First-principles data

* Al2Ta3N (space group P4132, No. 213): r2SCAN+rVV10 modulus of rigidity 135 GPa, E-modulus 340 GPa
* Ga5CoLi (space group P4/mmm, No. 123): r²SCAN modulus of rigidity 41 GPa, E-modulus 106 GPa